DFT results

single Fe atom on free-standing ML 1T-SnS₂ with a top-bottom S vacancy pair at the shortest possible separation | RPBE on r²SCAN+rVV10 geometries (remark: the same calculation in r2SCAN+rVV10 missed its lab check; a lower state that displaces an atom of the sheet isn't counted) | most favorable site energy, adatom on the perfect sheet as reference -0.53 eV
adsorbate-free W(110), Al atom (in AlCl2; bonded to 2 Cl, and to 4 W of the surface) of the adsorbed product of the step AlCl3 → AlCl2* + Cl*, coverage 0.88 per nm² | RPBE ΔSCF on r²SCAN+rVV10 geometries (remark: its lab check passed, but had no case like this; its calibration, in a metal, may not carry over; the product may have lower forms) | EB(Al 2p3/2) (EF = 0, calibrated to one experimental line) 73.00 eV
unsupported (010) nanosheet comprising 6 cationic layers of m-ZrO₂ (P21/c), with 1 × (3 O replaced by 2 N) on each face per 27 Å² cell | r²SCAN+rVV10 (remark: not checked against measurements; the k-mesh can miss a band edge) | ionization energy averaged over both surfaces 5.57 eV | χ (mean of both faces) 2.70 eV
a free-standing (001) film of 6 cation layers cut from antipolar orthorhombic (Pbca) HfO2, indexed on a 10.0 × 5.2 × 5.0 Å cell, bare, doped with 2 Gd for Hf and 1 O vacancy per 52 Å² cell, dopants in the middle layers | LDA on r²SCAN+rVV10 geometries (remark: not checked against measurements; includes a rearrangement of a face) | dopant formation energy with bixbyite Gd₂O₃ as source and monoclinic HfO₂ as sink 0.218 eV per Gd | unsigned change in vacuum-level step relative to the undoped film 1.04 eV
the reaction Ru(C2H5)Cp(CO)2* → RuCp(CO)2* + C2H5* on Ru(10-15) precovered with 8.9 NH per nm², 1.69 nm² cell | r²SCAN+rVV10//rev-vdW-DF2 (remark: the same calculation in rev-vdW-DF2 missed its lab check on clean surfaces' barriers) | activation energy from the adsorbed reactant 1.67 eV | ETS − E(gas-phase reactant) -0.38 eV
amorphous HfSiO4, reaction Si-O + NH3 → Si-NH2 + H-O of one molecule with one Si-O bond, at one 1.59 Å bond picked for a low transition state, with the attacked Si bonded to 4 O, and the leaving O to 1 Si and 1 Hf at an angle of 117° to the bond | rev-vdW-DF2 on r²SCAN+rVV10 geometries (remark: barely checked against measurements; a learned potential made the glass; other bonds change too; probably about 0.2 eV too low, to judge by coupled cluster on molecules; the search is unsure in glasses with a metal; includes the molecule's move from another atom, where it may react more easily; the attacked bond doesn't fully break) | barrier height from the molecule's lowest-energy configuration adjacent to the bond 1.62 eV
interstitial O atom in the vicinity of the SiO₂/Si₃N₄ interface, 3.0 Å into the amorphous SiO2 from interface 1, bonded to 2 Si at charge 0, bonded to 2 Si at charge -2 | HSE06 hybrid DFT (remark: one site in one model; a metastable level; not converged with the cell's size; its depth differs with its charge; this method missed its lab check; includes rebonding) | E − EV of amorphous Si₃N₄ for the vertical -1 → -2 transition 4.37 eV | E_relax after vertical transition (-1 → -2) 2.79 eV | configuration-coordinate difference ΔQ between the -1 and -2 charge states 20.8 amu^½ Å
CuAu-I ordered InGaAs₂ in #115, Ta-on-Ga substitution (TaGa), net spin 0 μB at charge +2 and 1 μB at charge +1 | HISS | configuration-coordinate difference ΔQ between the q = +2 and q = +1 equilibrium geometries 1.59 amu^½ Å | maximum displacement of any atom between the q = +2 and q = +1 geometries 0.05 Å